First-principles data

Task: estimate the DFT-PBE result for trigonal copper scandium oxide (CuScO₂) in P3m1, no. 156 (at 4 GPa).
Answer: DOS within ~0.2 eV of EF 0.253 states/eV per atom and mean Fermi velocity ⟨vF⟩ 2.101 10⁵ m/s

Q: What does r2SCAN+rVV10 give for cubic iridium monosilicide (IrSi) in P2₁3, no. 198 (using the NiSi cell parameters) (remark: doubtful)?
A: The DOS within ~0.2 eV of EF is 0.058 states/eV per atom.

Q: What does DFT-r2SCAN give for hexagonal ThZn₂ in P6/mmm, no. 191 (under +3.6% shear between [11̄00] and [112̄0])?
A: The DOS within ~0.2 eV of EF is 1.038 states/eV per atom, the mean Fermi velocity ⟨vF⟩ is 3.456 10⁵ m/s, the E(ε) − E(0) is 4.653 meV atom⁻¹ and the shear stress is 1.904 GPa.

Task: estimate the revPBE result for orthorhombic W₄Pt₃ in Fmm2, no. 42 (using the W₄Ag₃ cell parameters).
Answer: DOS within ~0.2 eV of EF 0.781 states/eV per atom

Q: What does DFT (LDA) give for Fe2RuPd in P4/mmm (on the lattice of Fe2CoPd)?
A: The DOS within ~0.2 eV of EF is 1.244 states/eV per atom, the mean Fermi velocity ⟨vF⟩ is 2.664 10⁵ m/s, the spin polarisation of the electronic states near the Fermi level is -17.30 % and the max. atomic spin moment ms is 2.300 μ_B.

Task: estimate the DFT-PBE result for WSeO6 in P4/mmm (on the lattice of WMoO6).
Answer: DOS within ~0.2 eV of EF 0.560 states/eV per atom

Q: What does DFT-PBEsol give for rhombohedral Mg₂Ag₃Zn in R3̄m, no. 166 (using the Mg₂Cu₃Zn cell parameters)?
A: The DOS within ~0.2 eV of EF is 0.351 states/eV per atom.

Q: What does r2SCAN+rVV10 give for monoclinic ordered PbGe₀.₅Si₂.₅ in Cm, no. 8?
A: The DOS within ~0.2 eV of EF is 0.069 states/eV per atom.